Simulation summary

formula, case, functional, remark, result
"initially bare W(110), then modified (added H: 7.1 per nm²)", "recoil ejection of W from the surface, kick along the outward normal to the W atom, which has 10 W-W and 3 W-H bonds to the surface and lies 1.07 Å below the highest atom, 0.85 nm² cell at 0 K", RPBE on r2SCAN geometries, the same calculation in r2SCAN missed its lab check on differences between elements' cohesive energies; the free atom's calculated spin isn't the real one's, "unrelaxed binding energy of W (cost of removal as a neutral atom, all atoms fixed) 9.51 eV"
"hydroxylated anatase TiO2(001), with 4.7 terminal OH per nm²", "recoil ejection of H from the surface, kick along the outward normal to the H atom, which has 1 H-O bond to the surface and is outermost, 1.28 nm² cell at 0 K", HSE06 on r2SCAN geometries, not checked against measurements, "unrelaxed binding energy of H (cost of removal as a neutral atom, all atoms fixed) 5.37 eV"